Simulation summary

| Formula | Symmetry | Theory | Elastic shear modulus [GPa] | Young modulus [GPa] |
|---|---|---|---|---|
| CaCdF₄ | I4₁/amd | r2SCAN | 39 | 103 |
| cubic zirconium pyrovanadate | Pa3̄ | r2SCAN | 32 | 84 |
| Sc₈Bi₇Se | Fm3̄m | r2SCAN | 39 | 97 |
| LiMgCuGa | P6₃mc | r2SCAN | 34 | 85 |
| Zr₂BS MAX phase | - | r2SCAN | 108 | 260 |
| MgBeSi | F4̄3m | r2SCAN | 61 | 146 |
| Zr₂Mo₃Al | P6₃/mmc | r2SCAN | 63 | 168 |
| RhIr₂Sn₃ | Pmc2₁ | r2SCAN | 77 | 201 |
| La₂NiS | Cmcm | r2SCAN | 23 | 61 |
| Mg₂GeS₄ | Pnma | r2SCAN | 32 | 81 |
| YZr₄N₄ | I4/m | r²SCAN+rVV10 | 129 | 320 |
| ordered Mg₀.₅Cd₀.₅HfIr₂ | I4₁/amd | PBEsol | 88 | 231 |
| Li₄Au₂InSn | P4/mmm | r2SCAN | 16 | 43 |
| RbGaS₂ | C2/c | r2SCAN | 17 | 44 |
| ZnSnSe₃ | C222₁ | r²SCAN+rVV10 | 20 | 49 |
| Sc₃MnC₄ | Immm | r2SCAN | 133 | 315 |
| Ba₂InNpS₆ | P2₁/c | r2SCAN | 24 | 63 |
| anti-K2NiF4-type K₄OBr₂ | - | r²SCAN+rVV10 | 10 | 25 |
| RhCuAl₂ | Fm3̄m | r2SCAN | 61 | 163 |
| Sc₂NF₃ | R3̄m | r2SCAN | 40 | 110 |
| CaPdO3 | Cmcm | r²SCAN+rVV10 | 85 | 218 |
| Cs₆Ta₅ReOCl₄F₃₀ | P1 | r²SCAN+rVV10 | 5 | 14 |
| CdSiO3 | P21/c | r2SCAN | 42 | 113 |
| BaBi₂Co₂O₈ | R3̄ | r²SCAN+U | 24 | 63 |